| Compound | Space group | Method | Result |
|---|---|---|---|
| La3Zn2In | P4/mmm | r2SCAN meta-GGA | bulk modulus 49 GPa |
| SrCaMgAsP | #36 | r²SCAN+rVV10 | electron density of states mass 0.48 m_e; effective density of conduction states at 300 K 8.3e+18 per cm³; distance to the next conduction band 1.36 eV; hole mass 0.47 m_e; hole density of states mass 0.64 m_e; effective density of valence states at 300 K 1.3e+19 per cm³ |